Computed values

thermal ALD of TiSi2 on Si-terminated C54-TiSi2(111) from Ti(CH3)2Cp2, then Si3H8 (doses: 10 Pa for 2 s then 100 Pa for 10 s, with 5 s purges) was studied in a mean-field microkinetic model on rev-vdW-DF2 (worse than guessing on published processes) (remark: this model missed its lab check; the model has no sink for the precursor's carbon, so any that stays limits growth; saturation is unsure, as dense layers rebuild the surface; no growth of TiSi2, with solid C favoured; that may be false, as this functional puts deposition too far uphill; not yet steady), where its net Si gain per ALD cycle at a substrate temperature of 400 °C equals 0.00 atoms/nm² and its net Ti gain per ALD cycle at a substrate temperature of 400 °C equals 0.00 atoms/nm².
thermal atomic layer deposition of TaSi2 from TaI5, followed by SiCl4 and then H2, on the Si-terminated TaSi2(10-12) surface (doses: 10 Pa for 2 s then 100 Pa for 10 s then 100 Pa for 10 s, with 5 s purges) was studied in a mean-field microkinetic model on RPBE//rev-vdW-DF2 (worse than guessing on published processes) (remark: this model missed its lab check; growth from the precursor alone may be false; etching; that may be false, as this functional puts deposition too far uphill), where its net Si gain per ALD cycle at a substrate temperature of 300 °C equals -0.93 atoms/nm² and its net Ta gain per ALD cycle at a substrate temperature of 300 °C equals -0.46 atoms/nm².
thermal atomic layer deposition of WSi2 from WO2Cl2 followed by Si2H6 on the Si-terminated (112) surface of tetragonal WSi2 (doses: 10 Pa for 2 s then 100 Pa for 10 s, with 5 s purges) was studied in a mean-field microkinetic model on r²SCAN+rVV10//rev-vdW-DF2 (worse than guessing on published processes) (remark: this model missed its lab check; some by-products' volatility is assumed; saturation is unsure, as dense layers rebuild the surface; no growth of WSi2, with solid SiO2 favoured; that may be false, as this functional puts deposition too far uphill), where its net Si gain per ALD cycle at a substrate temperature of 100 °C equals 0.00 atoms/nm², its net W gain per ALD cycle at a substrate temperature of 100 °C equals 0.00 atoms/nm², its net Si gain per ALD cycle at a substrate temperature of 300 °C equals 0.00 atoms/nm², its net W gain per ALD cycle at a substrate temperature of 300 °C equals 0.00 atoms/nm², its net Si gain per ALD cycle at a substrate temperature of 400 °C equals 0.00 atoms/nm² and its net W gain per ALD cycle at a substrate temperature of 400 °C equals 0.00 atoms/nm².